First-principles data

Crystal, System, Method, Remark, X-ray absorption cross-section σ at O K-edge peak 1 of 3 [Mb], Cross section at the 2nd of 3 maxima in the O K-edge NEXAFS [Mb], O K-edge absorption cross section at the 3rd of 3 peaks [Mb]
amorphous InGaZnO4 of low density (5.53 g/cm³), "O atom (neighbours Ga at 1.85 Å (which has 4 O), Zn at 2.06 Å (5 O), In at 2.18 Å (5 O); 1.74 Å from the defect) at an O vacancy (charge +2; the missing O was bonded to 2 In and 2 Zn; nearest metals In at 2.0 Å, Zn at 2.5 Å, In at 2.6 Å, Zn at 3.1 Å and Zn at 3.3 Å), 1 eV broadening, energy scale calibrated to ZnO's measured peak", LAK with a full core hole on r2SCAN geometries, not checked against measurements; a learned potential made the glass; includes a lasting rearrangement of the glass, 1.19, 0.46, 0.46